First-principles data

Task: estimate the r2SCAN result for Sc3Cu4Ge4 (Immm).
Answer: volume-normalised absorption cross-section of a small spherical particle in water over 400–700 nm 11 μm²/μm³ and volume-normalised absorption cross-section of a small spherical particle in water over 700–1350 nm 4.9 μm²/μm³

Task: estimate the r2SCAN result for Ag6PdF8 (P-31m).
Answer: energy above the hull (EAH) 52 meV atom⁻¹, atomisation energy per atom 3.06 eV per atom and density 6.90 g/cm3